Formula & Symmetry & Case & Theory & Remark & Result \\
\hline
LaIrGe₂Si(100) slab & I4mm & 4.4 Å film & vdW-DF2 & - & density of states within about 0.2 eV of the Fermi level 0.689 states/eV per atom \\
alpha′-Ag₃In & Pm3̄m & - & rMS-RPBEl & - & density of states within about 0.2 eV of the Fermi level 0.291 states/eV per atom; mean Fermi velocity 12.74 10⁵ m/s \\
Mg₅Pt₃(100) slab & I4/mcm & 10.2 Å film & r2SCAN & doubtful & density of states within about 0.2 eV of the Fermi level 0.367 states/eV per atom \\
CsCuCoS₂ & I4̄m2 & - & PBEsol & - & density of states within about 0.2 eV of the Fermi level 0.813 states/eV per atom; spin polarisation near the Fermi level -50.92 %; largest spin moment on one atom 1.831 μB \\
Ti₄Al₅ & I4/mmm & - & HISS & - & density of states within about 0.2 eV of the Fermi level 0.528 states/eV per atom \\
NbFe₄B₂ & - & (100) slab, about 8 Å thick (on the ordered crystal's own axes), with Os for the outermost Fe & HSE06 & doubtful: the cells may be in different spin or electronic states, so their differences needn't come from the stated change & density of states within about 0.2 eV of the Fermi level 0.482 states/eV per atom \\
Ti₂NbCN₂(110) slab & I4/mmm & 8.6 Å film & PBEsol & - & density of states within about 0.2 eV of the Fermi level 0.451 states/eV per atom \\
BaZn2Si2 & I4/mmm & (100) surface, 8.9 Å film & LDA & - & density of states within about 0.2 eV of the Fermi level 0.265 states/eV per atom \\
Mg₄In₄Sn(001) slab & I4/mmm & 8.8 Å film & HSEsol & - & density of states within about 0.2 eV of the Fermi level 0.374 states/eV per atom \\
Ti₂ZrMoSe₈ & C2/m & ultrathin sheet, 1 layer & HSE06 & - & density of states within about 0.2 eV of the Fermi level 0.176 states/eV per atom; spin polarisation near the Fermi level 70.95 %; largest spin moment on one atom 1.779 μB \\
ZrTa₄C₅(001) slab & I4/mmm & 11.2 Å film & optPBE-vdW & - & density of states within about 0.2 eV of the Fermi level 0.529 states/eV per atom \\
Hf₆ZnSn₂(101̄0) slab & P6̄2m & 13.2 Å film & r2SCAN+SOC & - & density of states within about 0.2 eV of the Fermi level 0.932 states/eV per atom \\
TiTa₂W₂Mo₄ & C2/m & - & r2SCAN+SOC & - & density of states within about 0.2 eV of the Fermi level 0.548 states/eV per atom \\
In₅Se(010) slab & Cm & 3.8 Å film & SOGGA & doubtful: the cells may differ in a second way, such as a distortion that only some of them made, so their differences needn't come from the stated change & density of states within about 0.2 eV of the Fermi level 0.615 states/eV per atom \\
RhCo₄(001) slab & I4/mmm & 8.7 Å film & LDA & - & density of states within about 0.2 eV of the Fermi level 1.575 states/eV per atom; spin polarisation near the Fermi level -33.66 %; largest spin moment on one atom 1.826 μB \\
La₈Zn(110) slab & I4/mmm & 22.6 Å film & PBEsol & - & density of states within about 0.2 eV of the Fermi level 1.451 states/eV per atom \\
PdNi2Sn4 & C2/m & (110) surface, 11.6 Å film & r2SCAN & - & density of states within about 0.2 eV of the Fermi level 0.546 states/eV per atom \\
HfZr₄C₄N(110) slab & I4/mmm & 7.0 Å film & PBEsol & - & density of states within about 0.2 eV of the Fermi level 0.203 states/eV per atom \\
HfCoGe(001) slab & Pnma & 14.2 Å film & HISS & - & density of states within about 0.2 eV of the Fermi level 0.425 states/eV per atom \\
Au₂Ag₃Zn₆(100) slab & C2/m & 12.5 Å film & PBEsol & - & density of states within about 0.2 eV of the Fermi level 0.285 states/eV per atom \\
Ag5Cu & - & (010) film, about 8 Å thick ({11-20} on the underlying hexagonal axes), with Cd for the outermost Ag & HSE06 & - & density of states within about 0.2 eV of the Fermi level 0.255 states/eV per atom \\
Ca₅Pd₄Ag(101) slab & P4/mmm & 13.7 Å film & PBEsol & doubtful & density of states within about 0.2 eV of the Fermi level 0.498 states/eV per atom \\
Sc₂AsSb & R3̄m & - & PBEsol & - & density of states within about 0.2 eV of the Fermi level 0.196 states/eV per atom; mean Fermi velocity 6.681 10⁵ m/s \\
Hf₂N(001) slab & Pnnm & 4.8 Å film & HSE06 & - & density of states within about 0.2 eV of the Fermi level 0.661 states/eV per atom \\
Co2PtNi8 & C2/m & (100) surface, 18.4 Å film & HSE06 & - & density of states within about 0.2 eV of the Fermi level 0.231 states/eV per atom; spin polarisation near the Fermi level -4.95 %; largest spin moment on one atom 2.353 μB \\
Ga₃AlN₂As₂ & Cm & - & PBEsol & - & density of states within about 0.2 eV of the Fermi level 0.131 states/eV per atom \\
Y2Sc3 & I4/mmm & (110) surface, 9.5 Å film & r2SCAN & - & density of states within about 0.2 eV of the Fermi level 2.274 states/eV per atom \\
VW₂(001) slab & I4/mmm & 9.2 Å film & r2SCAN & - & density of states within about 0.2 eV of the Fermi level 1.434 states/eV per atom \\
Sc4FeRh3 & I4/mmm & - & r2SCAN & - & density of states within about 0.2 eV of the Fermi level 0.340 states/eV per atom; shear modulus (Hill average) 69.29 GPa; Young's modulus (Hill average) 179.2 GPa; elastic constant C11 232.7 GPa; elastic constant C12 112.8 GPa; elastic constant C13 85.67 GPa \\
MnPdNiGa(100) slab & I4̄m2 & 3.8 Å film & HISS & - & density of states within about 0.2 eV of the Fermi level 0.390 states/eV per atom; largest spin moment on one atom 4.517 μB \\
SrCaSi₄(100) slab & I4̄m2 & 10.8 Å film & PBEsol & doubtful & density of states within about 0.2 eV of the Fermi level 0.375 states/eV per atom \\
Ta₂WC₃(001) slab & I4/mmm & 19.8 Å film & r2SCAN+rVV10+SOC & - & density of states within about 0.2 eV of the Fermi level 0.353 states/eV per atom \\